DFT results

RaB₂S₄ (#97) / r²SCAN+rVV10 / crystal density: 4.00 g/cm³ / decomposition energy (negative if stable): 46 meV/atom / atomisation energy per atom: 4.89 eV/atom
Na₇CdPb (#22) / r²SCAN / crystal density: 2.60 g/cm³ / decomposition energy (negative if stable): 60 meV/atom / atomisation energy per atom: 1.35 eV/atom / D(E_F): 0.42 per eV per atom